HSE06 on r2SCAN geometries run on a-InZnO (In:Zn = 2:1), Zn atom (with a share of the trapped electrons; neighbours O at 1.94, 1.94 and 2.29 Å; nearest metal In at 2.72 Å; 2.82 Å from the defect) at an O vacancy holding one H (charge -1; as H on metal; the missing O was bonded to 4 In; nearest metals In at 1.7 Å, In at 2.4 Å, In at 2.5 Å, In at 2.5 Å and Zn at 2.8 Å) (remark: such values missed their lab check; a learned potential made the glass; it may ionize in a larger cell; metals trap two of the electrons, and in HSE06 such forms are almost never as stable as charge +1; includes a lasting rearrangement of the glass) finished: ⁶⁷Zn quadrupolar coupling constant C_Q = 30.4 MHz, quadrupolar asymmetry parameter η_Q = 0.20
r²SCAN run on a-InZnO (In:Zn = 1:3), Zn atom (bonded to 4 O; 3.07 Å from the defect) at an O vacancy holding one H (charge -1; as H on metal; the missing O was bonded to 1 In and 3 Zn; nearest metals Zn at 1.5 Å, Zn at 1.9 Å, In at 2.2 Å, Zn at 2.7 Å and Zn at 2.9 Å) (remark: such values missed their lab check; a learned potential made the glass; it may ionize in a larger cell; metals trap two of the electrons, and in HSE06 such forms are almost never as stable as charge +1) finished: ⁶⁷Zn quadrupolar coupling constant C_Q = 16.6 MHz, quadrupolar asymmetry parameter η_Q = 0.34
LAK on r2SCAN geometries run on amorphous InGaZnO_x (In/Ga/Zn molar ratio 2/1/1), Zn atom (bonded to 4 O; 3.10 Å from the defect) at an O vacancy (charge +2; the missing O was bonded to 1 In and 2 Ga; nearest metals Ga at 1.7 Å, Ga at 2.2 Å, In at 2.3 Å, Zn at 3.1 Å and In at 3.3 Å) (remark: such values missed their lab check; a learned potential made the glass; includes a lasting rearrangement of the glass) finished: ⁶⁷Zn quadrupolar coupling constant C_Q = 46.5 MHz
r²SCAN run on a-GaZnO (Ga:Zn = 1:5), Zn atom (bonded to 4 O; to 5 O without the defect; 2.38 Å from the defect) at an O vacancy holding one H (charge -1; as H on metal; the missing O was bonded to 5 Zn; nearest metals Zn at 2.0 Å, Zn at 2.0 Å, Zn at 2.2 Å, Zn at 2.4 Å and Zn at 2.5 Å) (remark: such values missed their lab check; a learned potential made the glass; it may ionize in a larger cell; metals trap two of the electrons, and in HSE06 such forms are almost never as stable as charge +1) finished: ⁶⁷Zn quadrupolar coupling constant C_Q = -19.9 MHz, quadrupolar asymmetry parameter η_Q = 0.71
r2SCAN with semicore states run on a-GaZnO (Ga:Zn = 1:1), Zn atom (bonded to 3 O at 1.88 to 1.93 Å), pristine, quenched model 3 (remark: such values missed their lab check; a learned potential made the glass) finished: ⁶⁷Zn quadrupolar coupling constant C_Q = 54.8 MHz
r²SCAN run on a-GaZnO (Ga:Zn = 2:1), Zn atom (bonded to 4 O; 2.80 Å from the defect) at interstitial H (charge +1; as a hydroxyl; nearest metals Zn at 2.3 Å, Ga at 2.4 Å, Zn at 2.8 Å, Ga at 3.0 Å and Ga at 3.1 Å) (remark: such values missed their lab check; a learned potential made the glass) finished: ⁶⁷Zn quadrupolar coupling constant C_Q = -9.1 MHz, quadrupolar asymmetry parameter η_Q = 0.52
r²SCAN run on a-GaZnO (Ga:Zn = 1:2), Zn atom (bonded to 5 O; 3.91 Å from the defect) at an O vacancy holding one H (charge -1; as H on metal; the missing O was bonded to 1 Ga and 2 Zn; nearest metals Zn at 1.5 Å, Ga at 1.6 Å, Zn at 1.9 Å, Ga at 3.2 Å and Zn at 3.2 Å) (remark: such values missed their lab check; a learned potential made the glass; metals trap two of the electrons, and in HSE06 such forms are almost never as stable as charge +1) finished: ⁶⁷Zn quadrupolar coupling constant C_Q = -30.3 MHz, quadrupolar asymmetry parameter η_Q = 0.79
r²SCAN run on a-InGaZnO4 (cooling rate 270 K/ps), Zn atom (bonded to 4 O; 2.98 Å from the defect) at an O vacancy with one H 2.7 Å away (charge -1; as H on metal; the missing O was bonded to 1 In, 1 Ga and 1 Zn; the metals nearest to the vacant site are In at 1.3 Å, Ga at 1.6 Å, Zn at 2.7 Å, In at 3.1 Å and Ga at 3.4 Å) (remark: such values missed their lab check; a learned potential made the glass; metals trap two of the electrons, and in HSE06 such forms are almost never as stable as charge +1) finished: ⁶⁷Zn quadrupolar coupling constant C_Q = -23.3 MHz, quadrupolar asymmetry parameter η_Q = 0.49
r²SCAN run on amorphous In-Ga-Zn oxide (In:Ga:Zn = 1:3:6), Zn atom (bonded to 4 O; 3.68 Å from the defect) at interstitial H (charge -1; as H on metal; nearest metals Zn at 1.7 Å, Ga at 1.7 Å, Zn at 2.5 Å, Zn at 2.9 Å and Zn at 3.1 Å) (remark: such values missed their lab check; a learned potential made the glass; usually not the lowest form at this charge) finished: ⁶⁷Zn quadrupolar coupling constant C_Q = 29.8 MHz, quadrupolar asymmetry parameter η_Q = 0.37
HSE06 on r2SCAN geometries run on amorphous InGaZnO_x (In/Ga/Zn molar ratio 1/3/2), Zn atom (bonded to 4 O; 3.31 Å from the defect) at an O vacancy (charge 0; the missing O was bonded to 1 In and 2 Ga; nearest metals Ga at 1.8 Å, In at 1.8 Å, Ga at 2.8 Å, Ga at 3.3 Å and Zn at 3.3 Å) (remark: such values missed their lab check; a learned potential made the glass) finished: ⁶⁷Zn quadrupolar coupling constant C_Q = 22.9 MHz
LAK on r2SCAN geometries run on amorphous InGaZnO_x (In/Ga/Zn molar ratio 5/1/3), Zn atom (bonded to 5 O at 2.01 to 2.23 Å), pristine, quenched model 5 (remark: such values missed their lab check; a learned potential made the glass) finished: ⁶⁷Zn quadrupolar coupling constant C_Q = 9.2 MHz
LAK on r2SCAN geometries run on a-InZnO (In:Zn = 1:5), Zn atom (bonded to 4 O at 1.90 to 2.07 Å), pristine, quenched model 5 (remark: such values missed their lab check; a learned potential made the glass) finished: ⁶⁷Zn quadrupolar coupling constant C_Q = 25.2 MHz
r²SCAN run on a-InZnO (In:Zn = 1:2), Zn atom (bonded to 4 O; 3.42 Å from the defect) at an O vacancy (charge +2; the missing O was bonded to 4 Zn; nearest metals Zn at 2.0 Å, Zn at 2.4 Å, Zn at 2.8 Å, Zn at 2.8 Å and Zn at 3.1 Å) (remark: such values missed their lab check; a learned potential made the glass; includes a lasting rearrangement of the glass) finished: ⁶⁷Zn quadrupolar coupling constant C_Q = 17.4 MHz, quadrupolar asymmetry parameter η_Q = 0.55
r²SCAN run on amorphous InGaZnO_x (In/Ga/Zn molar ratio 2/1/3), Zn atom (bonded to 5 O; 3.43 Å from the defect) at an O vacancy holding one H (charge +1; as H on metal; the missing O was bonded to 1 In, 1 Ga and 2 Zn; nearest metals Zn at 1.8 Å, Zn at 1.9 Å, In at 2.2 Å, Ga at 2.3 Å and Zn at 3.4 Å) (remark: such values missed their lab check; a learned potential made the glass) finished: ⁶⁷Zn quadrupolar coupling constant C_Q = 25.6 MHz, quadrupolar asymmetry parameter η_Q = 0.30
HSE06 on r2SCAN geometries run on a-InZnO (In:Zn = 1:1), Zn atom (bonded to 4 O; 3.75 Å from the defect) at interstitial H (charge -1; as H on metal; nearest metals Zn at 1.6 Å, Zn at 1.7 Å, In at 3.3 Å, Zn at 3.5 Å and In at 3.6 Å) (remark: such values missed their lab check; a learned potential made the glass; usually not the lowest form at this charge) finished: ⁶⁷Zn quadrupolar coupling constant C_Q = 18.0 MHz
LAK on r2SCAN geometries run on amorphous InGaZnO_x (In/Ga/Zn molar ratio 1/1/4), Zn atom (bonded to 4 O at 1.93 to 1.98 Å), pristine, quenched model 6 (remark: such values missed their lab check; a learned potential made the glass) finished: ⁶⁷Zn quadrupolar coupling constant C_Q = 11.8 MHz
LAK on r2SCAN geometries run on amorphous InGaZnO_x (In/Ga/Zn molar ratio 3/2/1), Zn atom (bonded to 4 O at 1.92 to 1.96 Å), pristine, quenched model 7 (remark: such values missed their lab check; a learned potential made the glass) finished: ⁶⁷Zn quadrupolar coupling constant C_Q = 7.8 MHz